- trigonal Ge2Sb2Te5, holes: r2SCAN + SOC (remark: The undoped crystal's own electrons and holes change the coefficient by 10 μV/K or more up to 10¹⁹ per cm³ at 300 K, up to 10²⁰ at 600 K and up to 10²⁰ at 900 K, and the second set's often at heavier doping and lower temperature too. Those values, of which some even have their sign reversed, hang on the gap, and on giving electrons and holes the same relaxation time. r2SCAN usually makes a gap too narrow. HSE06 gives these bands a gap of 0.09 eV) Seebeck coefficient at 900 K (doping 1e+18 per cm³) -4 μV/K, Seebeck coefficient at 900 K (doping 1e+19 per cm³) 0 μV/K, Seebeck coefficient at 900 K (doping 1e+20 per cm³) 38 μV/K, Seebeck coefficient at 900 K (doping 1e+21 per cm³) 40 μV/K
- brenkite (Ca2(CO3)F2), electrons: HSE06 + SOC Seebeck coefficient at 600 K (doping 1e+18 per cm³) -787 μV/K, Seebeck coefficient at 600 K (doping 1e+19 per cm³) -589 μV/K, Seebeck coefficient at 600 K (doping 1e+20 per cm³) -390 μV/K, Seebeck coefficient at 600 K (doping 1e+21 per cm³) -191 μV/K